Calculations on Ca2RhB (R3m) with r2SCAN+rVV10 yield a ΔEf of -0.36 eV/atom.

Calculations on Tl2Sn(BO3)2 (R-3m) with r2SCAN+rVV10 yield a closest B–O contact distance of 1.37 angstrom, a closest Sn–O contact distance of 2.04 angstrom and a closest Tl–O contact distance of 2.85 angstrom.

Calculations on Sb in dilute solid solution in MnGaGe (P4/nmm) with DFT (r2SCAN) (remark: it replaces Ge; with a chemical potential of 0.0 eV for the replaced atom) yield a solution energy relative to the elemental solute of 0.25 eV.

Calculations on interstitial Ag in alpha-AgSbS2 (C2/c) (in the growth that favours it most) with r2SCAN with HSE06 band edges yield a ΔHf (EF = E_VBM + Eg/2) of 0.69 eV.

Calculations on Mn5Ge2(021) surface (Ibam) (outermost layer Mn, subsurface Mn and MnGe2) with DFT (r2SCAN) yield an outward displacement of the outermost Mn atoms relative to the slab centre of -0.14 angstrom.

With DFT (r2SCAN), we obtain for a Mg–Na defect pair (Mg_Cu–Na_Cu) in cuprite (dicopper oxide) an association energy for (Mg_Cu–Na_Cu)^• formed from Mg_Cu^• + Na_Cu^× (positive = bound) of 0.56 eV.

With DFT (r2SCAN), we obtain for F on O's site next to a vacancy of Si in HfSiO4 (I41/amd) (remark: the host may rearrange around F_O–v_Si(0); F_O–v_Si can rearrange into a lower defect) a metastable E(0/1-) - E_VBM of 2.17 eV.

With hybrid DFT (HSE06), we obtain for a (101)-oriented surface of keatite (silicon(IV) oxide) (outermost layer SiO, subsurface O, from the bulk band edges) an IP of 9.64 eV. As measured, SiO2 (amorphous) has an ionisation energy of 9.4 eV.

Calculations on Pm at the Cd position (Pm_Cd) in AgCuCdSiTe4 (I-4) with r2SCAN+rVV10 with HSE06 band edges (remark: 4f levels left out) yield an E(1+/0) - E_VBM of 1.11 eV and an E_CBM - E(1+/0) of 0.05 eV.

With DFT (r2SCAN), we obtain for Ba5Sn3(001) surface (I4/mcm) (outermost layer Sn, subsurface 2 Ba and, on the other side, outermost layer 2 Ba, subsurface BaSn2) a mean E_surf of 0.62 J m⁻² and an average isotropic surface stress (positive = tensile) of -0.3 N/m.

With hybrid DFT (HSE06), we obtain for MnSc2TeO8(021) surface (Cmmm) (outermost layer a half-occupied layer of O, subsurface a half-occupied layer of TeO2, a half-occupied layer of O and Sc, from the bulk band edges) a conduction band minimum below the vacuum level of 5.40 eV.

With hybrid DFT (HSE06), we obtain for F at the O position (F_O) in high-pressure clinoenstatite (magnesium metasilicate) (C2/c) (site 8f at 0.12 0.27 0.13) an E(1+/1-) - E_VBM of 5.33 eV and an E_CBM - E(1+/1-) of 1.30 eV.

Calculations on the (100) surface of CuAu-ordered InAlAs2 (P-4m2) (ending in InAs over AlAs, from the bulk band edges) with hybrid DFT (HSE06) yield a conduction band minimum below the vacuum level of 3.83 eV.

Calculations on Hf2N2S(011) surface (Immm) (outermost layer N, subsurface Hf, from the bulk band edges) with DFT (r2SCAN) yield a conduction band minimum below the vacuum level of 3.01 eV.

Calculations on HfNiCuIn(100) surface (F-43m) (outermost layer HfIn, subsurface NiCu and, on the other side, outermost layer NiCu, subsurface HfIn) with DFT (r2SCAN) yield a mean E_surf of 2.03 J m⁻² and an average isotropic surface stress (positive = tensile) of 2.5 N/m.

Calculations on B on Ge's site in antifluorite Mg2Ge (Fm-3m) with hybrid DFT (HSE06) yield an E(0/1-) - E_VBM of 0.02 eV and an E_CBM - E(0/1-) of 0.49 eV.

With DFT (r2SCAN), we obtain for Mg on Zn's site next to a vacancy of O in InGaZnO4 (P2/m) (an ordered alloy) a metastable E(2+/1+) - E_VBM of 1.60 eV and a metastable E(1+/0) - E_VBM of 1.48 eV.

Calculations on CaCoN3(010) surface (C2/m) (outermost layer CaCoN3, subsurface CaCoN3, from the bulk band edges) with DFT (r2SCAN) yield an IP of 2.96 eV.

With r2SCAN with HSE06 band edges, we obtain for P vacancy in MgBeSn2P4 (I-4) (in the growth that favours it most) a defect formation energy at the valence band maximum (q = +1) of 1.01 eV, a defect formation energy at the valence band maximum (q = 0) of 1.56 eV and a defect formation energy at the valence band maximum (q = -1) of 2.52 eV.

With r2SCAN+rVV10, we obtain for AuGeTe (Pmn21) an exfoliation energy normalised by in-plane area of 23.4 meV Å⁻², an E_exf of 71 meV/atom, a single-layer electronic density of states at the Fermi energy of 0.29 per eV per atom, a Φ_monolayer of 4.74 eV and an out-of-plane distance between a layer's outermost nuclei of 5.75 angstrom.

Calculations on interstitial O in NiAs-type BaO (P63/mmc) with r2SCAN with HSE06 band edges yield a spectral width of the emission at T = 300 K (e⁻ capture, initial q = -1) of 0.72 eV.

Calculations on vanadium at the Si position in BaSi2O2N2 (Pbcn) with r2SCAN with HSE06 band edges yield an emission FWHM at 300 K for hole capture in charge state 0 of 0.73 eV.

With r2SCAN+rVV10, we obtain for the (100) surface of Sr2BiGeS5 (Cmc21) (ending in Sr2BiGeS5 over Sr2BiGeS5) a tensile surface stress τ averaged over in-plane directions of 0.0 N/m.

Calculations on KSmF4(102) surface (Pnma) (outermost layer F, subsurface KF) with DFT (r2SCAN) yield an outward displacement of the outermost F atoms relative to the slab centre of -0.18 angstrom.

With r2SCAN with HSE06 band edges, we obtain for an O interstitial (O_i) in BiSc(BO3)2 (R-3) (in the growth that favours it most) (remark: further charges may be stable) a ΔHf (EF = E_VBM + Eg/2) of 0.61 eV.

With r2SCAN with HSE06 band edges, we obtain for O vacancy in Ca2Mg(PO4)2·2H2O (P-1) (site 2i at 0.07 0.95 0.28, in the growth that favours it most) (remark: further charges may be stable) a ΔHf (EF = E_VBM + Eg/2) of 2.06 eV.

With DFT (r2SCAN), we obtain for the (021) surface of YBiO4 (C2/c) (ending in half a plane of O over O, half a plane of O and O) a surface energy γ of 0.85 J m⁻².

With r2SCAN+rVV10, we obtain for AgTiPS5 (P-1) a calculated 1L band gap of 1.08 eV and a calculated minimum direct band gap of the monolayer of 1.10 eV.

With r2SCAN with HSE06 band edges, we obtain for Zr on Sr's site in SrZrF6 (Cmme) (in the growth that favours it most) (remark: further charges may be stable) a defect formation energy at the valence band maximum (q = +2) of -11.45 eV, a defect formation energy at the valence band maximum (q = +1) of -5.23 eV and a defect formation energy at the valence band maximum (q = 0) of 1.81 eV.

Calculations on C at the As position (C_As) in zinc diarsenide (P21/c) (site 4e at 0.07 0.74 0.89, in the growth that favours it most) with r2SCAN with HSE06 band edges yield a ΔHf (EF = E_VBM + Eg/2) of 2.19 eV.

Calculations on Sc3SiSe2(10-1) surface (C2/c) (outermost layer Sc, subsurface ScSiSe2) with DFT (r2SCAN) yield an electron work function of 3.51 eV.

With PBE0, we obtain for In on Ga's site next to S on O's site in beta-Ga2O3 (C2/m) (remark: In_Ga–S_O(+4) may not be converged) an E(4+/2+) - E_VBM of 1.50 eV.